Simulation summary

GGA-PBEsol predicts that the (101) face of tetragonal Sr3Ca4 (space group No. 139) (9.0 Å thick film) has a N(E) within ~0.2 eV of E_F of 1.485 states/eV per atom. GGA-PBEsol gives the (11-20) face of trigonal ZrNbCGe (space group No. 164) (6.5 Å thick film) a N(E) within ~0.2 eV of E_F of 0.603 states/eV per atom. HSE gives a Zn-for-Cu substitution (ZnCu) (site 1 of 2) in tetragonal Ti2IrNiCu2Al2 (space group No. 115) (substituted fraction x = 1/8) a N(E) within ~0.4 eV of E_F of 0.416 states/eV per atom. r²SCAN predicts that a neutral vacancy on the Fe sublattice (VFe) in rhombohedral Mg2Fe3P (space group No. 166) (24-atom simulation cell) (remark: not the ground state) has a N(E) within ~0.4 eV of E_F of 0.630 states/eV per atom, a spin polarisation near the Fermi level of -38.96 %, a total spin magnetic moment of the cell of 23.17 μ_B and a largest local spin magnetic moment μ_spin of 2.411 μ_B. HSE gives the (11-20) face of trigonal SrAu2Ga2Sn (space group No. 164) (6.8 Å thick film) a N(E) within ~0.2 eV of E_F of 0.300 states/eV per atom. r²SCAN predicts that orthorhombic Sr2MnCu3Ge4 (space group No. 21) has a unit cell dimension a of 5.998 Å, a unit-cell parameter b of 6.012 Å and a c-axis lattice parameter of 10.45 Å. DFT-LDA gives the (100) face of monoclinic IrIn (space group No. 12) (12.0 Å thick film) (remark: doubtful: the cells may differ in a second way, such as a distortion that only some of them made, so their differences needn't come from the stated change) a vacuum work function of 4.2 eV. GGA-PBEsol predicts that H substituting for O (site 2 of 4) in CuSeO4 (space group P-1) (1 in 24) has a total spin magnetic moment of the cell of 5 μ_B and a largest local spin magnetic moment μ_spin of 0.613 μ_B.